Computed values

amorphous Al$_2$O$_3$ with 7.2 OH per 100 Å² of surface, dicarbonyl(methylcyclopentadienyl)(nitrosyl)molybdenum adsorbed on a full inhibitor layer of acetylacetone (enol) (bound by Hacac + OH* → C5H7O2* + H2O; 3.6 per nm²), less one molecule per cell,, surface cell area 1.11 nm²; transition-state theory on r2SCAN+rVV10 (remark: not checked against measurements; one patch of a glass that a learned potential made; the slab has a lower form; with estimated vibrations); Arrhenius E$_{des}$ for intact molecular desorption at 250 °C: 0.56 eV; log10 of the frequency factor for molecular desorption in s⁻¹ at 250 °C: 17.9; lg(k$_{des}$/s⁻¹), molecular desorption, T = 150 °C: 11.2; lg(k$_{des}$/s⁻¹), molecular desorption, T = 250 °C: 12.5
clean RuO$_2$(110), aniline adsorbed, surface cell area 1.18 nm²; transition-state theory on rev-vdW-DF2//r2SCAN+rVV10 (remark: this method missed its lab check on desorption; its electronic state is in doubt; r2SCAN+rVV10's magnetism here may be an artefact); Arrhenius E$_{des}$ for intact molecular desorption at 250 °C: 2.18 eV; lg(k$_{des}$/s⁻¹), molecular desorption, T = 150 °C: -7.4; lg(k$_{des}$/s⁻¹), molecular desorption, T = 250 °C: -2.4; lg(k$_{des}$/s⁻¹), molecular desorption, T = 350 °C: 1.0; lg(k$_{des}$/s⁻¹), molecular desorption, T = 450 °C: 3.4
bare TiN(100), thiophene adsorbed, 1.16 nm² cell; transition-state theory on rev-vdW-DF2//r2SCAN+rVV10 (remark: not checked against measurements); Arrhenius E$_{des}$ for intact molecular desorption at 250 °C: 0.86 eV; lg(k$_{des}$/s⁻¹), molecular desorption, T = 150 °C: 7.9; lg(k$_{des}$/s⁻¹), molecular desorption, T = 250 °C: 9.9; lg(k$_{des}$/s⁻¹), molecular desorption, T = 350 °C: 11.2; lg(k$_{des}$/s⁻¹), molecular desorption, T = 450 °C: 12.1
a-Si$_3$N$_4$ slab terminated by NH$_2$ (4.3 nm⁻²) and NH (4.3 nm⁻²), (cyclopentadienyl)trimethoxohafnium adsorbed, surface cell area 1.16 nm²; transition-state theory on r2SCAN+rVV10 (remark: not checked against measurements; one patch of a glass that a learned potential made; the slab has a lower form); Arrhenius E$_{des}$ for intact molecular desorption at 250 °C: 1.19 eV; log10 of the frequency factor for molecular desorption in s⁻¹ at 250 °C: 22.6; lg(k$_{des}$/s⁻¹), molecular desorption, T = 150 °C: 8.5; lg(k$_{des}$/s⁻¹), molecular desorption, T = 250 °C: 11.2; lg(k$_{des}$/s⁻¹), molecular desorption, T = 350 °C: 13.0